DFT results

formula, space group, method, ΔHf [eV per atom]
BNH2, Pmma, r²SCAN+rVV10, -0.6
GeTe2 (germanium ditelluride), P-3m1, rev-vdW-DF2, 0.0
Cs4HgCdSn2, C2/m, r²SCAN+rVV10, -0.3
GaSiO2N, C2/m, r2SCAN meta-GGA, -1.9